DFT results

DFT-PBE gives rhombohedral Ti4CN3 (R-3m, no. 166) (under biaxial strain of -3% in the (0001) plane) a density of states N(E) averaged over approximately E_F ± 0.2 eV of 0.352 states/eV per atom, a strain energy of 33.29 meV atom⁻¹ and an average in-plane stress (tensile positive) of -18.95 GPa.